[r2SCAN-D4/SMD//B3LYP-D4] the aqueous cleavage of the Si-O bond of Si(OH)3-OZr(OH)3 (a cluster model of a silicate of Zr) by water (helped by H3PO4), 3 further explicit waters, etchant at 1 mol/L, associative path (remark: this method missed its lab check; includes the metal's uptake of water; the metal may hold too few waters; forms with a further bridge, which can be much lower, were left out): G(reactant complex) − G(separated reactants) at 25 °C = -67.8 kJ/mol, relative Gibbs energy of TS1 (Si-O formation, 25 °C, separated reactants taken as zero) = 10.9 kJ/mol, ΔG(INT1, adduct) at 25 °C relative to separated reactants = 0.5 kJ/mol, ΔG(separated reactants → adduct Int2) at 25 °C = 0.6 kJ/mol, G(TS3, Si-O breaking) − ΣG(isolated reactants) at 25 °C = 17.7 kJ/mol, free energy of the product complex with respect to the isolated reactants at 25 °C = -70.9 kJ/mol
[r2SCAN-D4/SMD//B3LYP-D4] cleavage of the Si–C bond in Si(OH)F₂-CH₂SiH₃ (model cluster for SiC or SiCO) by aqueous OH⁻, 3 additional explicit water molecules, 1 M etchant, associative mechanism (remark: this method missed its lab check): G(reactant complex) − G(separated reactants) at 25 °C = -31.2 kJ/mol, Gibbs free energy of the first transition state (Si-O bond formation and 2 H transfers) relative to the separated reactants at 25 °C = 23.3 kJ/mol, Gibbs free energy change for forming the intermediate adduct from the separated reactants at 25 °C = -34.5 kJ/mol, Gibbs free energy of TS2 (Si–C bond cleavage with H transfer) relative to the separated reactants at 25 °C = 82.9 kJ/mol, free energy of the product complex with respect to the isolated reactants at 25 °C = -117.2 kJ/mol
[ωB97M-V/SMD//B3LYP-D4] the aqueous cleavage of the Si-O bond of SiH3-OH by F⁻, 3 further explicit waters, etchant at 1 mol/L, associative path (remark: this method missed its lab check): G(reactant complex) − G(separated reactants) at 25 °C = 21.2 kJ/mol, relative Gibbs energy of TS1 (Si-F formation, 25 °C, separated reactants taken as zero) = 41.5 kJ/mol, Gibbs free energy change for forming the intermediate adduct from the separated reactants at 25 °C = 30.0 kJ/mol, free energy of the product complex with respect to the isolated reactants at 25 °C = 30.7 kJ/mol
[ωB97M-V/C-PCM//B3LYP-D4] the aqueous cleavage of the Ge-H bond of Ge(GeH3)2(SiH3)-H (a cluster model of SiGe) by HF, 3 further explicit waters, etchant at 1 mol/L, direct path with no adduct (remark: this method missed its lab check): G(reactant complex) − G(separated reactants) at 25 °C = 44.4 kJ/mol, Gibbs free energy of activation for Ge–F bond formation, Ge–H bond cleavage and H transfer at 25 °C relative to the separated reactants = 172.6 kJ/mol, free energy of the product complex with respect to the isolated reactants at 25 °C = 38.8 kJ/mol
[ωB97M-V/C-PCM//B3LYP-D4] the aqueous cleavage of the Ge-Ge bond of GeH(SiH3)2-GeH3 (a cluster model of SiGe) by F⁻, 3 further explicit waters, etchant at 1 mol/L, direct path with no adduct (remark: this method missed its lab check): G(reactant complex) − G(separated reactants) at 25 °C = 47.6 kJ/mol, Gibbs energy of the first transition state relative to the separated reactants (Ge-F forms, Ge-O forms and Ge-Ge breaks, 25 °C) = 149.5 kJ/mol, Gibbs energy with respect to the infinitely separated reactants of the intermediate with the bond cleaved and a new group attached to the centre at 25 °C = 137.2 kJ/mol, Gibbs free energy of the second transition state (H transfer) relative to the separated reactants at 25 °C = 156.5 kJ/mol, free energy of the product complex with respect to the isolated reactants at 25 °C = 77.1 kJ/mol
[LC-ωPBE-D3(BJ)/SMD//B3LYP-D4] reaction of H₃O⁺(aq) with the SiO₂ model cluster SiF₃-OSiF₃ that hydrolyzes the Si–O bond, 3 additional explicit water molecules, 1 M etchant, associative mechanism (remark: this method missed its lab check; probably too high, as the hydronium must stay beside the bond): G(reactant complex) − G(separated reactants) at 25 °C = 41.3 kJ/mol, ΔG(INT1, adduct) at 25 °C relative to separated reactants = 41.6 kJ/mol, Gibbs free energy of the second transition state (H transfer) relative to the separated reactants at 25 °C = 51.6 kJ/mol, ΔG(separated reactants → adduct Int2) at 25 °C = 45.0 kJ/mol, Gibbs energy ΔG at 25 °C of transition state 3 (silicon–oxygen bond cleavage accompanied by hydrogen transfer) referenced to infinitely separated reactants = 68.7 kJ/mol, free energy of the product complex with respect to the isolated reactants at 25 °C = 45.1 kJ/mol
[PBE0-D3(BJ)/SMD//B3LYP-D4] the aqueous cleavage of the Ga-P bond of Ga(OH)2(H2O)-PH2 (a cluster model of GaP) by acid hydrolysis with H3O⁺, 3 further explicit waters, etchant at 1 mol/L, hydrolysis (remark: this method missed its lab check; includes the metal's uptake of water; the metal may hold too few waters): G(reactant complex) − G(separated reactants) at 25 °C = -20.0 kJ/mol, free energy ΔG at 25 °C of the first activated complex, for transfer of H, taking the separated reactants as zero = 34.6 kJ/mol, ΔG(intermediate) vs. separated reactants (bond intact, no new ligand on the metal except H2O, 25 °C) = -1.4 kJ/mol, free energy of the product complex with respect to the isolated reactants at 25 °C = -11.0 kJ/mol
[ωB97M-V/SMD//B3LYP-D4] breaking of the In-P bond in a cluster model of InP, InCl₂(H₂O)-PH₂, on reaction with HBr in the aqueous phase, pathway with the new ligand coordinating to the metal first, 3 additional explicit waters, preformed etchant complex at 1 mol/L (remark: this method missed its lab check; includes the metal's uptake of water; the metal may hold too few waters): G(reactant complex) − G(separated reactants) at 25 °C = 15.4 kJ/mol, relative Gibbs energy of TS1 (In-Br formation, 25 °C, separated reactants taken as zero) = 25.3 kJ/mol, free energy of intermediate 1 (bond not yet cleaved, new ligand other than water bound to the metal) at 25 °C with respect to the separated reactants = -10.8 kJ/mol, Gibbs free energy of the second transition state (H transfer) relative to the separated reactants at 25 °C = 35.9 kJ/mol, Gibbs energy of the 2nd intermediate with respect to the infinitely separated reactants at 25 °C (bond retained, new group other than water coordinated to the metal) = -25.5 kJ/mol, G(TS3, In-P breaking) − ΣG(isolated reactants) at 25 °C = -20.4 kJ/mol
[PBE0-D3(BJ)/SMD//B3LYP-D4] aqueous cleavage of the Hf-O bond of Hf(OH)3-OZr(OH)3 (a cluster model of doped or mixed HfO2) by HF2⁻, explicit solvation by 3 further H2O, 1 mol dm⁻³ etchant, mechanism in which the metal first coordinates the new ligand (remark: this method missed its lab check; includes the metal's uptake of water; the metal may hold too few waters; forms with a further bridge, which can be much lower, were left out): G(reactant complex) − G(separated reactants) at 25 °C = -42.8 kJ/mol, relative Gibbs energy of TS1 (Hf-F formation, 25 °C, separated reactants taken as zero) = -22.2 kJ/mol, free energy of intermediate 1 (bond not yet cleaved, new ligand other than water bound to the metal) at 25 °C with respect to the separated reactants = -82.8 kJ/mol, Gibbs energy change from the separated reactants to transition state 2 (formation of the Hf–F bond accompanied by hydrogen transfer) at 25 °C = -51.8 kJ/mol, Gibbs energy of the 2nd intermediate with respect to the infinitely separated reactants at 25 °C (bond retained, new group other than water coordinated to the metal) = -119.1 kJ/mol, ΔG(TS3, 2 H transfers) vs. separated reactants at 25 °C = -86.0 kJ/mol
[DLPNO-CCSD(T)/CBS//B3LYP-D4 plus ωB97M-V/SMD solvation] reaction of OH⁻(aq) with the low-k SiOCH model cluster Si(CH₃)₂F-OSiH₃ that cleaves the Si–O bond, 3 additional explicit water molecules, 1 M etchant, associative mechanism (remark: this method missed its lab check): G(reactant complex) − G(separated reactants) at 25 °C = 40.0 kJ/mol, relative Gibbs energy of TS1 (Si-O formation, 25 °C, separated reactants taken as zero) = 54.9 kJ/mol, Gibbs free energy change for forming the intermediate adduct from the separated reactants at 25 °C = 22.0 kJ/mol, Gibbs energy of the Si–O cleavage transition state (TS2) at 25 °C measured from the reactants at infinite separation = 32.3 kJ/mol, free energy of the product complex with respect to the isolated reactants at 25 °C = -3.9 kJ/mol
[DLPNO-CCSD(T)/CBS//B3LYP-D4 plus ωB97M-V/SMD solvation] Si-F acid hydrolysis of SiH(SiH₃)₂-F with H₃O⁺ (halogen-etched Si cluster model, aqueous), 3 additional explicit water molecules, 1 M etchant, associative mechanism (remark: this method missed its lab check; probably too high, as the hydronium must stay beside the bond): G(reactant complex) − G(separated reactants) at 25 °C = 35.5 kJ/mol, Gibbs free energy change for forming the intermediate adduct from the separated reactants at 25 °C = 66.4 kJ/mol, ΔG(TS2, Si–F cleavage + 2 H transfers) vs. separated reactants at 25 °C = 99.6 kJ/mol, free energy of the product complex with respect to the isolated reactants at 25 °C = 76.1 kJ/mol
[ωB97M-V/C-PCM//B3LYP-D4] aqueous cleavage of the P-O bond of [PH(O)2-OCH2CH3]⁻ by OH⁻, 3 additional explicit water molecules, 1 M etchant, associative mechanism (remark: this method missed its lab check; continuum solvation is poor at so high a charge): G(reactant complex) − G(separated reactants) at 25 °C = 26.3 kJ/mol, Gibbs free energy change for forming the intermediate adduct from the separated reactants at 25 °C = 127.8 kJ/mol, free energy of the product complex with respect to the isolated reactants at 25 °C = -19.9 kJ/mol